First-principles data

rev-vdW-DF2 gives a 6-atom Sn cluster on α-cristobalite SiO2(101) with 2.4 OSiMe3 and 2.4 OH per nm² (lowest form found, unreacted with the surface) (remark: the same calculation in r2SCAN+rVV10 missed its lab check; may include a change of the surface itself) a fragmentation energy into adsorbed clusters of 3 and 3 atoms of 4.24 eV.

rev-vdW-DF2 predicts that Re_6 cluster supported on a MoS₂ monolayer (lowest-energy isomer identified, without surface reaction) (remark: the same calculation in r2SCAN+rVV10 missed its lab check; rests on an intact structure that is metastable against reacting with the surface) has a fragmentation energy into adsorbed clusters of 3 and 3 atoms of 5.40 eV.